Simulation summary

r2SCAN+rVV10//rev-vdW-DF2 predicts that the reaction TaHCp2* → TaH(Cp)* + (Cp)* on N-terminated ε-TaN(10-11) (remark: this method puts whole depositions too far uphill; an adsorbate's ring lies on the surface, and has nearly left its metal) has a Δ_rE for separately adsorbed species of -0.68 eV.